DFT results

formula; space group; method; result
La-Pt-Au compound La4PtAu; P21/m, no. 11; DFT (r2SCAN); formation energy per atom -0.74 eV atom⁻¹
barium strontium tin oxide Ba3SrSn4O12; Pmmm, no. 47; DFT (r2SCAN); "bulk-to-shear modulus ratio 1.61; compressional wave velocity 6.49 km s⁻¹; shear-wave speed c_s 3.78 km s⁻¹; average acoustic velocity 4.19 km s⁻¹; T_Debye 519 K; minimal lattice thermal conductivity (k_min) 1.4 W/mK"
sodium actinium aluminum hydride Na2AcAlH8; P2/m, no. 10; DFT (r2SCAN); "ΔE_hull 52 meV/atom; cohesive energy (E_coh) 2.67 eV atom⁻¹; density 3.67 g/cc; ΔE_f with SOC -0.341 eV atom⁻¹"
Ta2Pd6Pt; C2/m; DFT (r2SCAN); (ρλ)_max (worst transport axis) 24.4 ×10⁻¹⁶ Ω m²
Ag-Ga compound Ag3Ga4; P-1, no. 2; DFT (r2SCAN); "unscreened plasma energy of the conduction electrons 6.70 eV; lowest of the three principal unscreened plasma energies 5.90 eV; lowest volume plasmon energy E_p 11.83 eV; plasmonic quality factor −ε_1/ε_2 at 633 nm 0.86; fraction of incident sunlight absorbed by an opaque specimen 23 %; T_lum (film thickness 10 nm) 15 %"
tin telluride Sn2Te3; P-1, no. 2; r2SCAN+rVV10; hydrostatic bulk modulus 16.3 GPa
magnesium indium fluoride MgInF5; C2/c, no. 15; DFT (r2SCAN); C46 -6.5 GPa
Ca4GeSe5; I4; r2SCAN+SOC; "SOC-induced valence-band spin splitting 0.00 meV; spin-orbit-induced spin splitting in the conduction band 0.00 meV"
lutetium yttrium oxide Lu5Y11O24; P1, no. 1; DFT (r2SCAN); "C11 255 GPa; C12 103 GPa; C13 102 GPa; C22 249 GPa; C23 109 GPa; C33 251 GPa"
Fe-Pt-Al compound FePtAl; Cmcm, no. 63; DFT (r2SCAN); calculated electronic band gap 0.00 eV
tantalum gallium germanide Ta5GaGe2; I4/mcm, no. 140; DFT (r2SCAN); (ρλ)_max (worst transport axis) 20.9 ×10⁻¹⁶ Ω m²
C10H10Cl4OTi2; P21/c, no. 14; r2SCAN+rVV10; "2p orbital population per O atom (occupied states) 4.8; occupied O 2p band center relative to the valence band maximum -3.46 eV; 3p orbital population per Cl atom (occupied states) 5.4; occupied Cl 3p band center relative to the valence band maximum -2.21 eV"
C18H24CuN2O16S2; P-1; r2SCAN+rVV10; magnetisation μ_0M 0.020 T
Sb2SeSI2; Pm; r2SCAN+rVV10; calculated lowest direct bandgap including spin-orbit interaction 1.27 eV
Fe-Ni-Ga compound FeNi9Ga2; P4/mmm, no. 123; DFT (r2SCAN); "slope of ln(magnetic moment) vs. ln(volume) 0.66; hydrostatic bulk modulus 205 GPa"
yttrium scandium silver carbide Y2ScAgC; P4/mmm, no. 123; DFT (r2SCAN); "2p orbital population per C atom (occupied states) 3.5; band center ε_2p − E_F of occupied C states -2.15 eV"